First-principles data

formula & space group & functional & average QTAIM atomic volume of Sc [Å³] & average QTAIM atomic volume of Pd [Å³] & average QTAIM atomic volume of Al [Å³] \\
\hline
Sc$_{3}$Pd$_{2}$Al$_{7}$ intermetallic & R$\bar{3}$m, No. 166 & r2SCAN & 12.7 & 27.5 & 16.3 \\